First-principles data

Task: estimate the r²SCAN molecular dynamics result for the recoil ejection of GaCl3 from the surface of clean GaAs(110) surface after addition of 8.9 Cl/nm² (single 0.6829 eV recoil event, entire GaCl3 fragment knocked perpendicularly away from the surface, initially held by 1 Ga–Cl bond with its Ga atom 1.78 Å lower than the highest atom, lateral cell area 1.35 nm², 0 K).
Answer: magnetic moment within the GaCl3's atomic spheres (at 60.88 fs) 0.00 μB, magnetic moment within the GaCl3's atomic spheres (at 136.79 fs) 0.00 μB, magnetic moment within the GaCl3's atomic spheres (at 226.1 fs) 0.00 μB, magnetic moment within the GaCl3's atomic spheres (at 333.27 fs) 0.00 μB and magnetic moment within the GaCl3's atomic spheres (at 471.7 fs) 0.00 μB